With r²SCAN+U, we obtain for C₂MnNaO₆ in P1̄ an effective mass of electrons along the crystallographic a axis of 6.5 m0.
Calculations on C₂₀H₁₂N₂O₂ in P1̄ with r²SCAN+rVV10 yield a m_e* at 13° from [11̄0] of 2.0 m0 and a m_e* at 17° from [110] of 3.2 m0.
Calculations on alpha-quartz-type ferric phosphate in P3₁21 with r²SCAN+U yield an electron effective mass in the ab plane of 15 m0.
With DFT (r2SCAN), we obtain for HO₇RbS₂ in P2₁/c a m_e* at 8° from [101̄] of 0.54 m0 and a m_e* perpendicular to that axis of 0.72 m0.
With DFT (r2SCAN), we obtain for Ag₂F₇Hf in C2/c a conduction-band effective mass at 3° from the a axis of 2.0 m0, a b-axis electron effective mass of 11 m0 and an effective electron mass at 3° to the ab-plane normal of 34 m0.
Calculations on Bi₂Na₃NdS₆ in C2/m with DFT (r2SCAN) yield a b-axis electron effective mass of 0.48 m0, an effective mass of electrons along the crystallographic a axis of 0.48 m0 and an effective electron mass along c* of 17 m0.
With DFT (r2SCAN), we obtain for Sr₂CuWO₆ (strontium copper tungstate) in C2/m an effective electron mass in the c direction of 2.5 m0 and a b-axis electron effective mass of 3.2 m0.
Calculations on Ag3TaF8 in C2/c with DFT (r2SCAN) yield a m_e* at 4° from [101] of 0.55 m0, a m_e* at 5° from [101̄] of 0.60 m0 and a b-axis electron effective mass of 0.66 m0.
Calculations on Rb2ZnSn in Cmcm with DFT (r2SCAN) yield an effective mass of electrons along the crystallographic a axis of 0.60 m0, an effective electron mass in the c direction of 0.91 m0 and a b-axis electron effective mass of 1.2 m0.
Calculations on CoLiO₃Rb in Cmcm with r²SCAN+U yield an effective electron mass in the c direction of 0.86 m0 and an effective mass of electrons along the crystallographic a axis of 1.2 m0.
With r²SCAN+rVV10, we obtain for RbThSe2F in P21/m a b-axis electron effective mass of 0.66 m0 and an effective electron mass in the c direction of 1.1 m0.
Calculations on C₁₅H₁₂Cl₂N₂O₂ in P1̄ with r²SCAN+rVV10 yield a m_e* at 4° from [111] of 15 m0 and an effective electron mass at 17° to the b* axis of 41 m0.